Computed values

Crystal & System & Method & Remark & d_min(H_molecule–Ru_surface) [Å] & z-position of the precursor Ru relative to the top heavy atom of the undisturbed layer [Å] & net charge of the adsorbed molecule by Bader charge analysis [e] \\
\hline
bare (101̄0) face of ruthenium & bis(ethylcyclopentadienyl)ruthenium adsorbed on a full inhibitor layer of aniline (bound by aniline → C6H6N* + ½ H2; 3.3 per nm²), less one molecule per cell,, A = 0.92 nm² per cell & r2SCAN+rVV10 & crowded by its periodic images; r2SCAN+rVV10's magnetism here may be an artefact & 2.41 & 2.6 & -0.01 \\